DFT results

Q: What does PBEsol on HSE06 geometries give for a Cd_Si center in diamond cubic Si (charge -1, spin 1/2, about Cs symmetry, nucleus: Si with 4 Si at 2.36 Å, 5.84 Å from the atom with the most spin, mean of 2 alike) (remark: sensitive to the k-mesh)?
A: The integrated spin magnetization in the atom's Voronoi volume is 0.014 electrons.